Computed values

| Crystal | Case | Method | Remark | Bader charge of the attacked Ge [e] | Bader charge of the leaving Se [e] |
|---|---|---|---|---|---|
| amorphous GeSe | reaction Ge-Se + H2 → Ge-H + H-Se of one molecule with one Ge-Se bond, at one 2.38 Å bond picked as typical, with the attacked Ge bonded to 2 Se and 2 Ge, and the leaving Se to 2 Ge at an angle of 105° to the bond, before the molecule comes | r²SCAN+rVV10 | a learned potential made the glass | 0.46 | -0.56 |